| crystal | case | functional | remark | result |
|---|---|---|---|---|
| Al_Ta substitutional defect in amorphous Ru50Ta50 | mean across local environments, one per site | PBEsol on r2SCAN geometries | not checked against measurements; a learned potential made the glass; only 1 site gave a value; sites were chosen for an easy hop of the host's atom | binding energy of the solute–V_Ta pair at neighbouring sites (positive = bound) 0.02 eV |
| W_Ta substitutional defect in amorphous Ni50Ta50 | mean across local environments, one per site | DFT-r2SCAN | not checked against measurements; a learned potential made the glass; only 2 sites gave a value; sites were chosen for an easy hop of the host's atom | binding energy of the solute–V_Ta pair at neighbouring sites (positive = bound) -0.46 eV; ΔE‡ for the hop into a neighboring Ta vacancy 0.50 eV |
| Cu_Ta substitutional defect in amorphous TaC | mean across local environments, one per site | PBEsol on r2SCAN geometries | not checked against measurements; a learned potential made the glass; some hops differ from the host atom's; only 1 site gave a value; sites were chosen for an easy hop of the host's atom | binding energy of the solute–V_Ta pair at neighbouring sites (positive = bound) 0.14 eV |
| Mo on Ta's site in amorphous Ta36Si14N50 | mean over sites | PBEsol on r2SCAN geometries | not checked against measurements; a learned potential made the glass; only 1 site gave a value; sites were chosen for an easy hop of the host's atom | binding energy of the solute–V_Ta pair at neighbouring sites (positive = bound) -0.81 eV |
| Hf_Ta substitutional defect in amorphous Ru50Ta50 | mean across local environments, one per site | DFT-r2SCAN | not checked against measurements; a learned potential made the glass; only 2 sites gave a value; sites were chosen for an easy hop of the host's atom | binding energy of the solute–V_Ta pair at neighbouring sites (positive = bound) 0.21 eV; ΔE‡ for the hop into a neighboring Ta vacancy 0.57 eV |
| Al_Ta substitutional defect in amorphous TaN | mean across local environments, one per site | DFT-r2SCAN | not checked against measurements; a learned potential made the glass; some hops don't start from their lowest state; sites were chosen for an easy hop of the host's atom | binding energy of the solute–V_Ta pair at neighbouring sites (positive = bound) 0.21 eV; ΔQ relative to Ta self-diffusion (ΔE_m − E_b, vacancy mechanism, E_b > 0 for attraction) -1.57 eV |
| Si_Ta substitutional defect in amorphous TaN | mean across local environments, one per site | PBEsol on r2SCAN geometries | not checked against measurements; a learned potential made the glass; some hops don't start from their lowest state; sites were chosen for an easy hop of the host's atom | binding energy of the solute–V_Ta pair at neighbouring sites (positive = bound) 0.31 eV; ΔE‡ for the hop into a neighboring Ta vacancy 0.50 eV; ΔQ relative to Ta self-diffusion (ΔE_m − E_b, vacancy mechanism, E_b > 0 for attraction) -1.45 eV |
| Ru_Ta substitutional defect in amorphous Ru50Ta50 | mean across local environments, one per site | PBEsol on r2SCAN geometries | not checked against measurements; a learned potential made the glass; only 1 site gave a value; sites were chosen for an easy hop of the host's atom | binding energy of the solute–V_Ta pair at neighbouring sites (positive = bound) -0.06 eV |
| Sn on Ta's site in amorphous Ta50N32O18 | mean over sites | PBEsol on r2SCAN geometries | not checked against measurements; a learned potential made the glass; some hops differ from the host atom's; sites were chosen for an easy hop of the host's atom | binding energy of the solute–V_Ta pair at neighbouring sites (positive = bound) 0.43 eV |
| Si on Ta's site in amorphous Cu50Ta50 | mean over sites | PBEsol on r2SCAN geometries | not checked against measurements; a learned potential made the glass; only 1 site gave a value; sites were chosen for an easy hop of the host's atom | binding energy of the solute–V_Ta pair at neighbouring sites (positive = bound) -0.33 eV; ΔE‡ for the hop into a neighboring Ta vacancy 0.43 eV |
| Ti_Ta substitutional defect in amorphous TaC | mean across local environments, one per site | RPBE on r2SCAN geometries | not checked against measurements; a learned potential made the glass; sites were chosen for an easy hop of the host's atom | binding energy of the solute–V_Ta pair at neighbouring sites (positive = bound) -0.06 eV; ΔE‡ for the hop into a neighboring Ta vacancy 0.88 eV; ΔQ relative to Ta self-diffusion (ΔE_m − E_b, vacancy mechanism, E_b > 0 for attraction) -0.44 eV |
| Zr on Ta's site in amorphous Ru50Ta50 | mean over sites | DFT-r2SCAN | not checked against measurements; a learned potential made the glass; only 2 sites gave a value; sites were chosen for an easy hop of the host's atom | binding energy of the solute–V_Ta pair at neighbouring sites (positive = bound) 0.28 eV; ΔE‡ for the hop into a neighboring Ta vacancy 0.49 eV |